First-principles data

According to PET-OMat-S (machine-learned potential), Mn2CoCuSb2 (space group No. 160) has a formation energy of -0.04 eV atom⁻¹.

According to MACE-MPA-0 (machine-learned potential), Ga3YN4 (space group No. 8) has a formation energy of -0.64 eV atom⁻¹.